Calculated properties

DFT-PBEsol predicts that KMgYN2 (space group P-4m2) (remark: without LO-TO splitting) has a highest zone-center phonon of 510 cm-1.
LAK predicts that NbMnSi (space group P-62m) (remark: doubtful: it includes the strain energy of another functional's geometry) has a formation energy of -0.38 eV/atom.
DFT-PBEsol predicts that Ni2GeO4 (space group Fd-3m) ((001) plane strained biaxially by -0.8%) has a volume of 9.8 Å³/atom.
DFT-PBE predicts that Be5Zn (space group P6/mmm) (in the unit cell of Be5Sc) has a density of states within about 0.2 eV of the Fermi level of 0.211 states/eV per atom.
PW91 gives a 2D form of H2MnO2 (biaxial strain ε_∥ = +2%) a lowest optical phonon at the zone centre (negative if imaginary) of 211.6 cm⁻¹.
PBE+D3(BJ) gives Nb2Mo2Se5Te3 (space group Pm) (uniaxially strained by -1.6% along [001]) a longest distance from Mo to its first shell of neighbours of 2.721 Å and a mean transverse strain of 0.245 %.
PBE+U gives GdPtPdAs2 (space group P4/nmm) a largest spin moment on one atom of 6.910 μB.
DFT (r2SCAN) predicts that Re3Ir (space group I4/mmm) has a density of states within about 0.2 eV of the Fermi level of 0.700 states/eV per atom and a mean Fermi velocity of 5.941 10⁵ m/s.
SevenNet-0 (machine-learned potential) predicts that Ag2HgSiTe4 (space group I-42m) has a bulk modulus of 38 GPa.
MACE-MPA-0 (machine-learned potential) predicts that Sr4Ga2PN (space group Amm2) (remark: without LO-TO splitting) has a highest zone-center phonon of 329 cm-1.
PET-OMAD-S (machine-learned potential) predicts that MgCdSSe (space group P3m1) ((10-10) plane strained biaxially by +2.4%) has an energy relative to the unstrained cell of 6.264 meV/atom and a mean in-plane stress, positive in tension of 1.680 GPa.
PBE+D3(BJ) gives Hf2SnPtS8 (space group P2/m) (uniaxial strain ∥ [100]: -2.4%, transverse dimensions constant) an electron effective mass of 0.45 m_e.